Calculated properties

DFT (r2SCAN) predicts that H bound to a monovacancy in Re [P6₃/mmc] (H at a site neighboring 3 Re) has a shortest H-Re interatomic distance of 1.91 Å and an off-centre distance of hydrogen from the closest ideal rhenium site (vacated) of 1.20 Å.